Computed values

## RbCuPdSe5 in P21/m, holes
r²SCAN + SOC results
remark: The undoped crystal's own electrons and holes change the coefficient by 10 μV/K or more up to 10¹⁸ per cm³ at 900 K, and the second set's often at heavier doping and lower temperature too. Those values hang on the gap, and on giving electrons and holes the same relaxation time. r2SCAN usually makes a gap too narrow
maximum PF/τ at 600 K: 24 ×10¹⁰ W/(m K² s)
maximum PF/τ at 900 K: 26 ×10¹⁰ W/(m K² s)

## BaLa2In2S7 in Pbam, holes
r²SCAN + SOC results
maximum PF/τ at room temperature: 14 ×10¹⁰ W/(m K² s)
maximum PF/τ at 600 K: 23 ×10¹⁰ W/(m K² s)
maximum PF/τ at 900 K: 28 ×10¹⁰ W/(m K² s)

## monoclinic BaZrF6 in P2_1/c, monoclinic, valence-band holes
HSE06 + SOC results
remark: The holes are so heavy that they may hop rather than move in bands, which the calculation assumes
maximum PF/τ at room temperature: 6.7 ×10¹⁰ W/(m K² s)
maximum PF/τ at 600 K: 7.1 ×10¹⁰ W/(m K² s)
maximum PF/τ at 900 K: 6.6 ×10¹⁰ W/(m K² s)

## trigonal HfZr2Se6 in P-3m1, trigonal, valence-band holes
r²SCAN + SOC results
remark: The undoped crystal's own electrons and holes change the coefficient by 10 μV/K or more up to 10¹⁸ per cm³ at 600 K and up to 10¹⁹ at 900 K, and the second set's often at heavier doping and lower temperature too. Those values hang on the gap, and on giving electrons and holes the same relaxation time. r2SCAN usually makes a gap too narrow. HSE06 gives these bands a gap of 0.82 eV
maximum PF/τ at room temperature: 8.3 ×10¹⁰ W/(m K² s)
maximum PF/τ at 600 K: 23 ×10¹⁰ W/(m K² s)
maximum PF/τ at 900 K: 39 ×10¹⁰ W/(m K² s)

## orthorhombic CaBi2O5 in Cmcm, orthorhombic, free carriers (electrons)
HSE06 + SOC results
maximum PF/τ at 900 K: 0.51 ×10¹⁰ W/(m K² s)

## Ba3Nb2O2(PO4)4 in P-1, holes
r²SCAN + SOC results
maximum PF/τ at 900 K: 7.6 ×10¹⁰ W/(m K² s)

## Sb4S3 in R-3m, electrons
r²SCAN + SOC results
remark: The undoped crystal's own electrons and holes change the coefficient by 10 μV/K or more up to 10²⁰ per cm³ at 300 K, up to 10²⁰ at 600 K and up to 10²¹ at 900 K, and the second set's often at heavier doping and lower temperature too. Those values, of which some even have their sign reversed, hang on the overlap, and on giving electrons and holes the same relaxation time. r2SCAN can close a real gap. HSE06 gives these bands no gap
maximum PF/τ at room temperature: 14 ×10¹⁰ W/(m K² s)
maximum PF/τ at 600 K: 26 ×10¹⁰ W/(m K² s)
maximum PF/τ at 900 K: 28 ×10¹⁰ W/(m K² s)

## 21H-SiC, free carriers (electrons)
r²SCAN + SOC results
maximum PF/τ at room temperature: 5.3 ×10¹⁰ W/(m K² s)
maximum PF/τ at 600 K: 18 ×10¹⁰ W/(m K² s)
maximum PF/τ at 900 K: 35 ×10¹⁰ W/(m K² s)